According to HSE06-D3(BJ)//r²SCAN+rVV10, the etch step (*O)3Si(OH) + HF(g) + NH3(g) → (*O)3SiF + H2O(g) + NH3(g) (HF replacing OH, with NH3 as the proton's relay) on α-quartz SiO2(10-10) surface with 7.6 vicinal Si-OH groups per nm² (1.31 nm² cell) (remark: the saddle covers only a later part of the step) has a calculated gap of the thin slab with its surface states (at the transition state) of 7.19 eV.